{"formula": "SiH4(ads) → SiH3(ads) + H(ads) on Mo(321) at a Si precoverage of 5.4 nm⁻²", "case": "A = 1.11 nm²", "xc": "RPBE//rev-vdW-DF2", "remark": "an adsorbed state may be short-lived; it may split as it lands", "activation barrier from the adsorbed reactant [eV]": 0.01}
{"formula": "reaction Rh(MeCp)(chd)* → Rh(cyclo[CH2CHCHCHCHCH])(MeCp)* + H* on Rh(211) precovered with 7.9 O per nm²", "case": "1.78 nm² cell, chd: 1,3-cyclohexadiene", "xc": "r2SCAN+rVV10//rev-vdW-DF2", "remark": "the same calculation in rev-vdW-DF2 missed its lab check on clean surfaces' barriers; the layer rearranges into a higher form than its reference, and a lower one may exist; an adsorbate's ring lies on the surface, and has nearly left its metal; the surface itself rearranges; the slab's lower magnetic state isn't used", "activation barrier from the adsorbed reactant [eV]": 0.62}
{"formula": "reaction AlH3(N(CH3)3)* → AlH3* + N(CH3)3* on Al-terminated Al3Ta(110) precovered with 17.2 Al per nm²", "case": "A = 1.4 nm²", "xc": "optB88-vdW//rev-vdW-DF2", "remark": "the same calculation in rev-vdW-DF2 missed its lab check on clean surfaces' barriers", "activation barrier from the adsorbed reactant [eV]": 0.76, "energy of the transition state relative to the gas-phase reactant [eV]": 0.02, "energy of the transition state less that on the clean surface, both relative to the gas [eV]": 1.01}
{"formula": "reaction Al(CH3CH(CH2)CH3)3* → Al(CH3CH(CH2)CH3)2* + CH3CH(CH2)CH3* on Al-terminated θ-CuAl2(001) precovered with 5.5 I per nm²", "case": "A = 1.83 nm²", "xc": "RPBE//rev-vdW-DF2", "remark": "it may split as it lands; the surface itself rearranges; the layer rearranges into a higher form than its reference, and a lower one may exist; the search may have missed a lower arrangement of the layer; only an estimate, as no saddle converged; the reactant is unbound in this method, so this means little", "activation barrier from the adsorbed reactant [eV]": 1.45}
{"formula": "the reaction SiH3N(CH3)2* → N(CH3)2* + SiH3* on Co/Si-terminated CoSi(100) precovered with 3.4 CH2CHCH2 per nm²", "case": "1.17 nm² cell", "xc": "optB88-vdW//rev-vdW-DF2", "remark": "the same calculation in rev-vdW-DF2 missed its lab check on clean surfaces' barriers; an adsorbed state may be short-lived; it may split as it lands; the layer rearranges into a higher form than its reference, and a lower one may exist; only an estimate, as no saddle converged", "activation barrier from the adsorbed reactant [eV]": 1.49}
{"formula": "reaction Ru(acac)2(CO)2* → Ru(acac)(CO)2* + acac* on Al-terminated RuAl(100) precovered with 1.9 acac per nm²", "case": "1.61 nm² cell, acac: acetylacetonate", "xc": "rev-vdW-DF2", "remark": "this method missed its lab check on clean surfaces' barriers; an adsorbed state may be short-lived; the barrier may be far too high, as the path may not begin at the reactant's lowest pose", "activation barrier from the adsorbed reactant [eV]": 1.50}
{"formula": "reaction Ir(Me-amd)(CO)2* → Ir(Me-amd)(CO)* + CO* on Ir(111) precovered with 7.4 Si per nm²", "case": "1.61 nm² cell, Me-amd: N,N'-dimethylacetamidinate", "xc": "RPBE//rev-vdW-DF2", "remark": "the surface itself rearranges; the barrier may be far too high, as the path may not begin at the reactant's lowest pose", "activation barrier from the adsorbed reactant [eV]": 1.62}
{"formula": "the reaction AlHI* → AlH* + I* on Al-terminated Ni2Al3(10-11)", "xc": "optB88-vdW//rev-vdW-DF2", "remark": "the same calculation in rev-vdW-DF2 missed its lab check; the saddle has no imaginary mode on a rigid slab", "activation barrier from the adsorbed reactant [eV]": 0.19}
{"formula": "reaction Ta(NH3)(Cp)* → Ta(NH3)* + (Cp)* on N-terminated ε-TaN(10-11)", "xc": "RPBE//rev-vdW-DF2", "remark": "the barrier may be far too high, as the path may not begin at the reactant's lowest pose; DFT didn't follow the whole path", "activation barrier from the adsorbed reactant [eV]": 0.90}
{"formula": "reaction Ni(tmeda)Cl2* → NiCl2* + tmeda* on Ni/Si-terminated NiSi(111) precovered with 5.2 CH3 per nm²", "case": "1.54 nm² cell, tmeda: tetramethylethylenediamine", "xc": "optB88-vdW//rev-vdW-DF2", "remark": "the same calculation in rev-vdW-DF2 missed its lab check on clean surfaces' barriers; DFT didn't follow the whole path", "activation barrier from the adsorbed reactant [eV]": 0.92, "energy of the transition state relative to the gas-phase reactant [eV]": 0.10}
{"formula": "splitting of surface-bound CH2CHCH2 into adsorbed CH2CCH2 and one hydrogen adatom on the silicon-terminated (111) face of NiSi2 precovered with 15.6 nickel atoms per square nanometer", "case": "A = 1.15 nm²", "xc": "RPBE//rev-vdW-DF2", "activation barrier from the adsorbed reactant [eV]": 1.26, "reverse activation barrier from the separately adsorbed products [eV]": 0.26, "energy of the transition state less that on the clean surface, both relative to the gas [eV]": 0.13}
{"formula": "surface reaction CH3CH(CH3)OH_ads → CH3CH(CH2)OH_ads + H_ads on Ru(0001) with 9.8 × 10¹⁴ cm⁻² of preadsorbed CO", "case": "A = 1.02 nm²", "xc": "r2SCAN+rVV10//rev-vdW-DF2", "remark": "the same calculation in rev-vdW-DF2 missed its lab check on clean surfaces' barriers", "activation barrier from the adsorbed reactant [eV]": 1.00, "energy of the transition state less that on the clean surface, both relative to the gas [eV]": 0.29}
{"formula": "the reaction Ti(CH3)Cl2* → Ti(CH3)Cl* + Cl* on N/Ti-terminated TiN(100)", "xc": "optB88-vdW//rev-vdW-DF2", "remark": "the same calculation in rev-vdW-DF2 missed its lab check", "activation barrier from the adsorbed reactant [eV]": 0.95}
{"formula": "reaction Si2Cl6* → 2 SiCl3* on Si/Ti-terminated C54-TiSi2(131) (axes a < b < c)", "xc": "RPBE//rev-vdW-DF2", "remark": "the path may rise further; only an estimate, as no saddle converged; the reactant is unbound in this method, so this means little", "activation barrier from the adsorbed reactant [eV]": 0.77}
{"formula": "the reaction AlH2I* → AlH2* + I* on Al/Cu-terminated η2-CuAl(001) (axes b < c < a)", "xc": "optB88-vdW//rev-vdW-DF2", "remark": "the same calculation in rev-vdW-DF2 missed its lab check", "activation barrier from the adsorbed reactant [eV]": 0.12, "energy of the transition state relative to the gas-phase reactant [eV]": -2.12}
{"formula": "the reaction AlH* → Al* + H* on Al-terminated D023-ZrAl3(110)", "xc": "RPBE//rev-vdW-DF2", "activation barrier from the adsorbed reactant [eV]": 0.39}